crystal & symmetry & case & expt. & functional & remark & WF [eV] \\
\hline
ε-TaN & P$\bar{6}$2m, no. 189 & (10$\bar{1}$0) face, film thickness 12.1 Å & TaN (phase not stated): work function 4.3 eV (film, approximate, gate metal) & DFT (PBE) & - & 4.39 \\
3R-NbS$_{2}$ & R3m, no. 160 & freestanding sheet, 1L & - & DFT-LDA & - & 6.41 \\
HfZrCO & R3m, no. 160 & (11$\bar{2}$0) face, film thickness 4.9 Å & - & DFT (PBEsol) & - & 3.56 \\
VMoN2 & P63/mmc & (11-20) surface, 4.2 Å film & - & DFT (PBE) & - & 3.87 \\
MgO & - & (110)-oriented film, about 8 Å thick, with copper in place of the outermost magnesium & - & DFT (PBE) & - & 5.46 \\
MgPb & - & (100)-oriented film, ca. 11 Å thick, in the ordered crystal's own setting, outermost Mg sites occupied by Li & - & DFT (PBEsol) & - & 3.67 \\
TaRu & R$\bar{3}$m, no. 166 & (11$\bar{2}$0) face, film thickness 8.7 Å & - & DFT (PBEsol) & - & 4.11 \\
Fe$_{3}$CoB$_{2}$ & Fmm2, no. 42 & (110) face, film thickness 8.8 Å & - & DFT-LDA & - & 4.82 \\
AlCu & R$\bar{3}$m, no. 166 & (10$\bar{1}$0) face, film thickness 6.4 Å & - & DFT (PBE) & - & 4.29 \\
ZrSeTe & P3m1, no. 156 & freestanding sheet, 2-layer & - & PBE+D3(BJ) & doubtful & 4.87 \\
TiCuAl4 & P4/nmm & (100) surface, 8.1 Å film & - & DFT (PBE) & - & 3.68 \\
TaW$_{2}$ & Fmmm, no. 69 & (001) face, film thickness 6.8 Å & - & PW91 & - & 4.56 \\
ZrTe2 & P-3m1 & sheet, 2 layers & - & r2SCAN meta-GGA & - & 5.00 \\
CaSi & - & (001) film, about 8 Å thick & - & r²SCAN+D3(BJ) & - & 3.54 \\
AuCuSn$_{2}$ & P$\bar{6}$m2, no. 187 & (11$\bar{2}$0) face, film thickness 6.5 Å & - & DFT (PBEsol) & - & 4.15 \\
In$_{2}$Te$_{3}$ & R$\bar{3}$m, no. 166 & freestanding sheet, 2-layer & - & PBE+D3(BJ) & - & 5.19 \\